DFT results

According to DD-PBE0, F on O's site in amorphous In-Zn oxide (In:Zn = 5:1) (at an O site originally bonded to Zn at 1.97 Å, Zn at 2.01 Å, In at 2.16 Å, In at 2.18 Å) (remark: a learned potential made the glass; not checked against measurements; one site in one model) has an O vacancy filling energy relative to ½F2 (q = 0 empty, q = +1 filled, E_F at the CBM, negative if exothermic) of -5.17 eV and an O vacancy filling energy relative to ½F2 (q = +2 empty, q = +1 filled, E_F at the CBM, negative if exothermic) of -4.45 eV.
At the r²SCAN level, an Ta atom occupying an W site in amorphous W4N (site average) (remark: a learned potential made the glass) shows a Bader charge of Ta of 0.92 e, a volume assigned to tantalum by Bader partitioning of the charge density of 14.3 Å3, a local magnetic moment of Ta of 0.0 μ_B and a NN distance around Ta of 2.40 Å.
According to r²SCAN+rVV10, a surface Ru atom (bonded to 6 Al and 4 Ru, and to Cl of the adsorbate; level with the adsorbate-free surface's top heavy atom; one of 4 alike) beside reacted PCl3 (split into P (on Al and Ru) and 3 × Cl (on Al and Ru)) on bare RuAl(110) (coverage 1.00 per nm²) (remark: other products may be lower) has a shortest Ru–Al bond length of 2.53 Å, a d_max(Ru–Al) of 2.64 Å, a min. Ru-Ru bond distance of 2.87 Å, a longest Ru–Ru bond length of 3.12 Å and a distance from surface Ru to the bonded Cl atom of the adsorbate of 2.63 Å.
According to CCSD(T)//ωB97X-D3(BJ), the gas-phase dissociative ionization e⁻ + B(vinyl)Cl2 → BCl2⁺ + C2H3 + 2 e⁻ (remark: not checked against measurements) has a thermochemical threshold at 0 K of 12.31 eV.
According to r²SCAN+rVV10, EtNH2 adsorbed on α-cristobalite SiO2(101) with 2.4 OSiMe3 and 2.4 OH per nm² (non-dissociative adsorption, θ = 0.61 nm⁻²) (remark: distant slab atoms move, so it may depend on the cell's size; one of several forms of this termination) has a shortest O-H···N hydrogen bond length, from surface H to acceptor N of 1.53 Å.
According to r²SCAN+rVV10, the (011) facet of monoclinic Hf0.5Zr0.5O2 (space group P21/c) (with water at a chemical potential of -1.5 eV from a free molecule's energy at 0 K, lowest termination found) (remark: this method missed its lab check) has a surface energy of 1.53 J/m².
At the r²SCAN-D4//ωB97X-D3(BJ) level, cleavage of the RhI(CO)2–CO bond in gas-phase RhI(CO)3 (remark: not checked against measurements) shows a bond strength (BDE, 0 K) of 1.54 eV.
At the r²SCAN level, an O atom (bonded to 2 In and 1 Ga; 3.31 Å from the defect) at interstitial H (charge -1; as a hydroxyl; nearest metals Ga at 2.4 Å, In at 2.4 Å, Ga at 2.4 Å, In at 2.7 Å and Ga at 2.7 Å) in amorphous indium gallium oxide with an atomic In:Ga ratio of 2:1 (remark: not checked against measurements; a learned potential made the glass; the structure isn't a minimum in HSE06; metals trap two of the electrons, and in HSE06 such forms are almost never as stable as charge +1; without the cell's charged background, about 0.2 eV higher per unit of positive charge; with the core hole its sign may differ) shows an initial-state ΔBE(O 1s) vs. the O mean in the defect-free film of -0.32 eV and a defect-induced initial-state shift in the O 1s binding energy of the same atom of 0.04 eV.
At the PBEsol ΔSCF on HSE06 geometries level, an O atom (bonded to 2 Si at 1.63 to 1.64 Å with an angle of 147°; 2.7 Å from the defect's centre; 2.7 Å into the amorphous Si4O5N2 from the interface) at a Si dangling bond (backed by three Si, a model of the Pb1 centre) with added OH (charge 0; 0.1 Å into the amorphous Si4O5N2 from the interface) in a stack of Si4O5N2 on Si(001) (remark: atoms' shifts narrowly missed their lab check; one small model of the interface) shows an O 1s core-level shift with respect to the mean binding energy in the interior of a-Si4O5N2 without the defect of 0.08 eV, an initial-state part of ΔE_B(O 1s) w.r.t. the mean E_B of interior sites in amorphous Si4O5N2 with the defect absent of 0.26 eV and a screening contribution to the O 1s binding-energy shift with respect to the average inside the a-Si4O5N2 without the defect of -0.18 eV.
At the scalar-relativistic r²SCAN level, the iridium–gold neutral-atom pair in isolation (lowest-energy state found, with respect to the isolated atoms) (remark: not checked against measurements) shows a pair interaction energy at an interatomic distance of 0.45 Å of 7967.8 eV, a pair interaction energy at an interatomic distance of 0.5 Å of 5534.0 eV, a pair interaction energy at an interatomic distance of 0.6 Å of 2847.1 eV, a pair interaction energy at an interatomic distance of 0.7 Å of 1580.7 eV, a pair interaction energy at an interatomic distance of 0.8 Å of 914.5 eV and a pair interaction energy at an interatomic distance of 0.9 Å of 544.7 eV.
At the ωB97M-V/SMD//B3LYP-D4 level, the aqueous oxidation of the Si-H bond of Si(OSiH3)3-H (a cluster model of silicon's native oxide) by H2O2 (3 further explicit waters, etchant at 1 mol/L, multistep oxidation) (remark: this method missed its lab check) shows a free energy of activation ΔG_act (25 °C, max. rise from reactants or any prior minimum) of 128.8 kJ mol⁻¹, a log10 of the per-bond transition state theory rate in s⁻¹ at 25 °C in 1 M etchant of -9.8 and a log_10 of the per-bond second-order Eyring rate constant (M⁻¹ s⁻¹) at 25 °C in the dilute limit of -9.8.
At the r²SCAN on HSE06 geometries level, a vacancy on the Al sublattice (V_Al) in sapphire (alumina) (-1 charge state, S = 1, near-C1 symmetry) shows a total spin population on the Al atoms of -0.03 electrons and a total spin population on the O atoms of 2.03 electrons.
At the LAK + Boltzmann transport with a constant mean free path level, Hf5Rh2In4 [Pbam, orthorhombic] (r²SCAN geometry, c < a < b setting) (remark: the same calculation in r2SCAN missed its lab check; the mean Hall coefficient's sign depends on the scattering that is assumed; may not be converged; so anisotropic that a polycrystal's value can lie far from the mean) shows an ordinary Hall coefficient R_0 at 295 K in a weak field parallel to a (negative for electron-like carriers) of -4.57 ×10⁻¹⁰ m³/C, a 295 K ordinary Hall coeff. (low field, B along b, − for electrons, + for holes) of -5.56 ×10⁻¹⁰ m³/C, a low-field ordinary Hall coefficient R_H at 295 K for B ∥ c of -5.26 ×10⁻¹⁰ m³/C and a directionally averaged low-field Hall coefficient R_0 at T = 295 K of -5.13 ×10⁻¹⁰ m³/C.
At the DD-PBE0 on HSE06 geometries level, a vacancy on the N sublattice adjacent to a Si-on-N antisite (V_N–Si_N) in β-silicon nitride (charge -3, spin 1/2, on the N site with 3 Si at a mean 1.74 Å and the N site with 3 Si at a mean 1.74 Å, about C1 symmetry, nucleus: Si with 3 N at 1.74 to 1.79 Å and 1 Si at 2.20 Å, 4.74 Å from the atom with the most spin) shows a Voronoi spin population of the atom of 0.046 electrons.
At the transition-state theory on r²SCAN+rVV10 level, one Kr atom in H-free amorphous silicon oxycarbide with 9 at.% C (Si42C10O64 model) (at the bottleneck of one simulation cell, within a ring of 9 Si and 9 O, centered 2.46 Å from the nearest atom of the unperturbed glass, shortest contact Kr···O 2.66 Å) (remark: not checked against measurements; the glass is a bond-switching model; may hold only below about 10^4 Pa; uncertain by an order of magnitude or more; a real film may be far more permeable) shows a log10 of that cell's dilute-gas permeability in mol/(m s Pa) at 25 °C of -29.2.
At the PBEsol on rescaled r²SCAN geometries level, an interstitial O atom (O_i) in tungsten [Im-3m, cubic] (1 bar O2 atmosphere, in the absence of compound formation) (remark: the same calculation in r2SCAN missed its lab check on heats of solution) shows a log₁₀ solubility of O (O/host atomic ratio) at 100 °C of -13.7, a log₁₀ solubility of O (O/host atomic ratio) at 400 °C of -9.5 and a log₁₀ solubility of O (O/host atomic ratio) at 800 °C of -7.5.
At the ωB97M-V/SMD//B3LYP-D4 level, Si-N bond breaking in silicon nitride (modeled by the cluster Si(NH2)3-NH2) by an aqueous etchant of HF plus H3PO4 (associative reaction path, 1 M etchant as a preformed complex, 3 added explicit waters) (remark: this method missed its lab check; ωB97M-V's Si-N barriers are far below those from measured etch rates) shows a largest free energy barrier at 25 °C measured from the reactants or any preceding on- or off-pathway minimum of 108.0 kJ mol⁻¹ and a log10 of the pseudo-first-order Eyring rate constant per bond in s⁻¹ at 25 °C and 1 mol/L preassociated etchant of -6.1.
At the RPBE//rev-vdW-DF2 level, Al(acac)Cl adsorbed on Al/Ir-terminated IrAl(110) (acac: acetylacetonate) (remark: the same calculation in rev-vdW-DF2 missed its lab check) shows a reaction energy of formation from solid aluminum and the gases CH4, H2O, HCl and H2 of 3.02 eV.
According to harmonic transition-state theory on rev-vdW-DF2, the reaction CH3CHCH3* → CH3CHCH2* + H* on Al-terminated Al3Ti(110) (remark: this method missed its lab check on barriers) has a log10 k_f(200 °C) in s⁻¹ of 1.1, a log10 k_f(300 °C) in s⁻¹ of 3.2, a log10 k_f(400 °C) in s⁻¹ of 4.7 and a base-10 logarithm of the per-site reverse rate constant in s⁻¹ at 300 °C and unit coverages of 7.4.
At the B3LYP-D4/C-PCM level, the cleavage of the Si–H bond in the SiH(GeH3)F–H cluster model of SiGe by HF2⁻ in aqueous solution (plus 3 explicit H2O, etchant conc. 1 M, proceeding associatively) (remark: this method missed its lab check) shows a ΔG at 25 °C from the lower to the upper of the two points defining the ωB97M-V barrier of 75.1 kJ mol⁻¹.
At the RPBE//rev-vdW-DF2 level, Mo(cyclo[C(CH2CH2)CHCHCHCH]) adsorbed on Mo(110) (remark: the same calculation in rev-vdW-DF2 missed its lab check) shows a formation energy, ΔE_form, using solid Mo, CH4 gas and H2 gas as references of 8.68 eV.
At the harmonic transition-state theory on rev-vdW-DF2 level, the reaction ScBr* + H* → Sc* + HBr* on Al/Sc-terminated Al3Sc(111) (remark: this method missed its lab check on barriers; no saddle, and the path may rise further) shows a log10 of the forward reaction rate per site in s⁻¹ at unit coverages and 200 °C of -17.9, a log10 of the forward reaction rate per site in s⁻¹ at unit coverages and 300 °C of -12.3, a log10 of the forward reaction rate per site in s⁻¹ at unit coverages and 400 °C of -8.3 and a base-10 logarithm of the per-site reverse rate constant in s⁻¹ at 300 °C and unit coverages of 11.3.
At the LAK on r²SCAN geometries level, a Ga atom (bonded to 4 O; 2.84 Å from the defect) at an O vacancy holding two H (charge +2; as one H on metal and a hydroxyl; the missing O was bonded to 1 In and 2 Ga; nearest metals In at 1.8 Å, Ga at 1.8 Å, Ga at 2.7 Å, Ga at 2.9 Å and Ga at 3.5 Å) in amorphous In-Ga oxide (In:Ga = 3:1) (remark: such values missed their lab check; a learned potential made the glass) shows a C_Q (e²qQ/h) of ⁷¹Ga of 11.8 MHz.
At the r²SCAN level, a Zn atom (neighbours O at 1.93, 1.97, 1.99 and 2.07 Å; H at 1.81 Å; nearest metal Zn at 2.80 Å; 1.81 Å from the defect) at an O vacancy holding two H (charge +1; as two H on metals; the missing O was bonded to 1 Ga and 3 Zn; nearest metals Zn at 1.8 Å, Zn at 1.9 Å, Zn at 2.6 Å, Ga at 3.1 Å and In at 3.4 Å) in amorphous InGaZnO4 (a-InGaZnO4) (remark: a learned potential made the glass; the structure isn't a minimum in HSE06; this form is never the stable one in HSE06) shows a s-like net spin within the atom's PAW radius of -0.009 electrons, a p component of the local spin magnetization in the PAW sphere of -0.003 electrons and a d contribution to the atomic spin moment inside the PAW sphere of 0.064 electrons.